DFT results

compound & space group & functional & remark & result \\
\hline
Tb2Fe2Si2C & C2/m & r2SCAN & - & bulk modulus K 108 GPa \\
Al7Tl3S12 & P2_1, No. 4 & r²SCAN shifted to the HSE06 gap & - & refractive index at 589 nm in a direction 6° from the a axis 2.28; index of refraction for b-polarized light (589 nm) 2.29; refractive index at 589 nm nearly normal to the ab plane 2.32 \\
SnNb6Sb & Amm2, No. 38 & r2SCAN & metallic, and in good metals electrons carry most of the heat & bulk/shear modulus ratio 3.44; speed of sound (longitudinal) 5.06 km/s; transverse wave speed c_T 2.32 km/s; mean sound speed 2.61 km/s; T_Debye 293 K; κ_ph,min 0.76 W/m·K \\
GaPdCa & Pnma, No. 62 & r2SCAN & - & volume 20.1 Å³ per atom \\
AlV2Ti2 & I4/mmm, No. 139 & r2SCAN & - & volume 15.4 Å³ per atom \\
Pt6PdLa2B & R-3m, No. 166 & r2SCAN & - & unscreened free-carrier plasma energy ħω_p 3.66 eV; smallest principal Drude plasma energy ħω_p 3.49 eV; lowest plasmon energy 9.24 eV; −ε_1/ε_2 at 633 nm 0.01; opaque-surface solar absorptance α_sol 43 %; visible light transmission (VLT) through a 10 nm film 25 % \\
Fr2MnI4 & P21/m & r²SCAN+U+rVV10 & - & magnitude of the spin contribution to the manganese magnetic moment in the presence of SOC 4.49 μ_B \\
IrCoHf2 & Fm-3m, No. 225 & r2SCAN & - & magnetic moment per atom 0.00 μ_B/atom \\
ScMnTlF6 & P312, No. 149 & r²SCAN+U & - & magnitude of the spin contribution to the manganese magnetic moment in the presence of SOC 4.28 μ_B; total spin moment (SOC included) 5.00 μB per formula unit \\
AlKGe2O6 & C2/c, No. 15 & r²SCAN shifted to the HSE06 gap & - & refractive index at 589 nm in a direction 10° from the a axis 1.61; index of refraction for b-polarized light (589 nm) 1.62; refractive index at 589 nm nearly normal to the ab plane 1.63 \\
Pt2Y7Se2 & Imm2, No. 44 & r2SCAN & - & real part of the dielectric function at 633 nm 0.06; imaginary dielectric function ε_2(633 nm) 13 \\
Zn3AuSc6 & P2_1/m, No. 11 & r2SCAN & - & Bader partial charge averaged over Sc sites 1.38 e; Bader partial charge averaged over Au sites -2.82 e; Bader partial charge averaged over Zn sites -1.82 e \\
Hg2KRb3F9 & P-3m1, No. 164 & r2SCAN & - & partial DOS of Hg 5d states at E_F per eV and Hg atom 0.48; partial DOS of F 2p states at E_F per eV and F atom 0.20 \\
ZnAg2Pt5B2 & P4/mbm, No. 127 & r2SCAN & - & DOS at the Fermi level 0.27 per eV per atom \\
BaCuScS3 & Cmcm & r2SCAN & - & electron occupation of the 5p subshell per barium atom 6.0; DOS-weighted average of E − E_VBM over occupied Ba 5p states -12.99 eV; electron occupation of the 3d subshell per copper atom 9.7; DOS-weighted average of E − E_VBM over occupied Cu 3d states -2.09 eV; electron occupation of the 3d subshell per scandium atom 1.7; electron occupation of the 3p subshell per sulfur atom 5.1 \\
GaPt2CaGe & P4/nmm, No. 129 & r2SCAN & - & main component V_zz of the EFG tensor at Ca 1.22 ×10²¹ V/m²; EFG asymmetry parameter η at the Ca site 0.00; absolute value of the nuclear quadrupole coupling constant of calcium 1.21 MHz; frequency of the uppermost Ca NQR line 0.259 MHz; main component V_zz of the EFG tensor at Ga -5.91 ×10²¹ V/m²; EFG asymmetry parameter η at the Ga site 0.00 \\